PBEsol predicts that the (11-20) surface of hexagonal KYO2 (P6_3/mmc) (3.4 Å film) has a VBM depth below vacuum of 3.86 eV.
optB88-vdW gives a Hf atom occupying a Ta lattice site (HfTa) in monoclinic KTO (C2/m) (1 in 6) (remark: doubtful: it includes the strain energy of another functional's geometry) a substitutional energy of 0.91 eV.
PET-MAD-S 1.6+D3(BJ) (machine-learned potential) gives orthorhombic SnGeS2Se2 (P222) (remark: doubtful: it relaxed to a cell whose proportions differ from the given one's by over 8%) a ΔEf of -0.35 eV/atom.
PBEsol predicts that a Ti atom occupying a Fe lattice site (TiFe) in Heusler FeCo2Ge (1 in 8) has a substitutional energy of -1.20 eV.
EV93 gives a S atom occupying a Te lattice site (STe) (8-fold site) in tetragonal Ni6GeTe2 (I4mm) (1 in 8) a density of states N(E) averaged over approximately EF ± 0.4 eV of 0.666 states/eV per atom.
r2SCAN predicts that the (100) surface of tetragonal InGaAs2 (P-4m2) (10.4 Å film) has an electron affinity (EA) of 4.01 eV.
r2SCAN+SOC predicts that neutral H in an interstitial position (H_i) in monoclinic Sr2In2Al (C2/m) (30-atom cell) has a density of states N(E) averaged over approximately EF ± 0.4 eV of 0.451 states/eV per atom.
PBEsol gives SrMnSi (P4/nmm) a ΔEf of -0.31 eV/atom.